Computed values

[r2SCAN meta-GGA] In4AgLa5 (space group P4/mmm), (1 1 0) surface plane, thickness t = 5.2 Å: density of states within about 0.2 eV of the Fermi level = 1.010 states/eV per atom
[HSE06 hybrid DFT] Fe2Ni3Cu (space group P4/mmm), (110) surface, 3.5 Å film: theoretical band gap = 0.00 eV
[PET-MAD-S 1.6 (machine-learned potential)] Cu2NbZr3 (space group P4/mmm), neutral vacancy on the Nb sublattice (VNb), 24-atom host supercell, chemical potentials taken from the elemental phases: formation energy = 1.35 eV
[GGA-PBEsol] Li2FrAs, slab model of the (010) surface, about 14 Å thick, orientation given in the ordered crystal's axes, with indium in place of the outermost lithium: ionization potential = 3.85 eV
[BEEF-vdW] PdSrP (space group P213) (remark: doubtful: it includes the strain energy of another functional's geometry): formation energy = -0.96 eV/atom
[GGA-PBEsol] SnGeSi10 (space group P3m1), In at the Sn position (InSn), on 1 of 4 sublattice sites: theoretical gap between filled and empty levels = 0.000 eV
[r2SCAN+rVV10] NiV2F12 (space group P-1), neutral V vacancy, 45-atom cell: mean outward shift of the defect site's first shell of neighbours = -0.097 Å, largest shift of a host atom = 0.787 Å
[HSEsol] ZrAu2Al (space group Fm-3m), (110) surface, 7.0 Å film: theoretical band gap = 0.00 eV
[GGA-PBEsol] CoPuC2 (space group Amm2), (0 1 0) surface plane, thickness t = 6.7 Å (remark: doubtful): surface energy = 2.58 J/m2
[HSE06 hybrid DFT] CuZrSi (space group Pnma), (0 0 1) surface plane, thickness t = 14.4 Å: density of states within about 0.2 eV of the Fermi level = 0.413 states/eV per atom
[r2SCAN meta-GGA] Sc4InN3 (space group P63/mmc), Zr substituting for Sc (3-fold site), 1 in 24: lattice constant a = 3.229 Å, lattice constant c = 25.15 Å, mean distance from the doped site to its 3 nearest neighbours = 2.181 Å, change in volume per atom = 0.140 %
[r2SCAN+rVV10] Pt2Hf3Se10 (space group C2/m): formation energy = -1.08 eV/atom
[N12] MnK2I3Cl3 (space group Fmm2): density of states within about 0.4 eV of the Fermi level = 0.219 states/eV per atom, spin polarisation near the Fermi level = -10.56 %, largest spin moment on one atom = 2.854 μB
[GGA-PBEsol] Al5Y3O12 garnet, Zr at the Y position (ZrY), on 1 of 12 sublattice sites: net spin moment of the cell = 1 μB, largest spin moment on one atom = 0.382 μB
[HSE06 hybrid DFT] Ti5Si3O (space group P63/mcm), Zr substituting for Ti (8-fold site), 3.33% Zr: density of states within about 0.4 eV of the Fermi level = 0.367 states/eV per atom
[DFT-LDA] MgCa2O3 (space group Immm), (0 0 1) surface plane, thickness t = 14.6 Å: electron affinity = 1.54 eV